rhombohedral YSc₂In₂N₅ [R3m] (uniaxially strained by -0.75% along [11̄00]) was studied in PBE, where its average Poisson strain equals 0.183 %.

rhombohedral Ga₅AlN₆ [R3] (uniaxially strained by -1% along [0001]) was studied in r²SCAN, where its average Poisson strain equals 0.201 %.

YSc2InN4 [I-4m2] (-2% uniaxial strain along [110]) was studied in PBEsol, where its average Poisson strain equals 0.452 %.

Within PBEsol, NaSnN [P63mc] (-1% uniaxial strain along [0001]) is found to have an average Poisson strain of 0.089 %.

Within r²SCAN, tetragonal BaIrAgIn₂ [I4mm] (uniaxially strained by -1% along [110]) is found to have an average Poisson strain of 0.369 %.

tetragonal ZrO₂ [P4₂/nmc] (uniaxially strained by +2.4% along [001]) was studied in PBEsol, where its average Poisson strain equals -0.247 %.

CoAg [P-6m2] (-1.2% uniaxial strain along [11-20]) was studied in LDA, where its average Poisson strain equals 0.424 %.

tetragonal Pb₃ZrTi₂O₉ [P4mm] (uniaxially strained by +0.8% along [001]) was studied in PBE, where its average Poisson strain equals -0.164 %.

In4GaAl2P7 [R3m] (-2% uniaxial strain along [0001]) was studied in PBEsol, where its average Poisson strain equals 0.479 %.

Within PBEsol, tetragonal Fe₃PtNi [P4mm] (uniaxially strained by +1.6% along [001]) is found to have an average Poisson strain of -0.573 %.

Within PBEsol, trigonal MgCdZn₂O₄ [P3m1] (uniaxially strained by -1% along [11̄00]) is found to have an average Poisson strain of 0.353 %.

Within PBE, Mg3Zn2O5 [R-3m] (+1.5% uniaxial strain along [0001]) is found to have an average Poisson strain of -0.304 %.

Within r²SCAN, hexagonal Ti₃C₂Si [P6₃/mmc] (uniaxially strained by +1% along [11̄00]) is found to have an average Poisson strain of -0.199 %.

Within PBEsol, rhombohedral AlBiFe₂O₆ [R3] (uniaxially strained by -1.5% along [0001]) is found to have an average Poisson strain of 0.393 %.

Within PBEsol, rhombohedral ordered Sn₀.₂₅Si₀.₇₅ [R3m] (uniaxially strained by +1.5% along [112̄0]) is found to have an average Poisson strain of -0.364 %.

GeSiO4 [I41md] (-0.5% uniaxial strain along [110]) was studied in PBEsol, where its average Poisson strain equals 0.159 %.

tetragonal ordered ZnSe₀.₄Te₀.₆ [I4̄m2] (uniaxially strained by +3% along [001]) was studied in PBE, where its average Poisson strain equals -1.012 %.

In2GaAlO6 [R3] (+2.25% uniaxial strain along [0001]) was studied in PBE, where its average Poisson strain equals -0.498 %.

trigonal Ti₅NbC₃N₃ [P3m1] (uniaxially strained by -2% along [11̄00]) was studied in PBE, where its average Poisson strain equals 0.455 %.

Within PBE, trigonal ordered Ge₀.₆₂₅Si₀.₃₇₅ [P3m1] (uniaxially strained by -1% along [112̄0]) is found to have an average Poisson strain of 0.181 %.

Ru4Ir [P-3m1] (-1% uniaxial strain along [0001]) was studied in PBE, where its average Poisson strain equals 0.232 %.

trigonal PbSi₃C₄ [P3m1] (uniaxially strained by +0.75% along [112̄0]) was studied in PBE, where its average Poisson strain equals -0.118 %.

Within PBE+D3(BJ), trigonal ordered In₀.₂₅Ga₀.₇₅Se [P3m1] (uniaxially strained by -2.4% along [112̄0]) is found to have an average Poisson strain of 0.573 %.

trigonal InGa₂N₃ [P3m1] (uniaxially strained by -2.4% along [11̄00]) was studied in PBEsol, where its average Poisson strain equals 0.675 %.